First-principles data

W2Mo2Se7Te (P3m1), neutral W vacancy (site 2 of 2), 36-atom cell, from the pure elements by MACE-MPA-0+D3(BJ) (machine-learned potential) => E$_{form}$ 3.03 eV
Mg2ZnO3 (P-6m2), Cu substituting for Mg (site 2 of 3), 25% Cu by TPSS => total spin magnetic moment of the cell 1 μB, maximum local spin moment 0.623 μB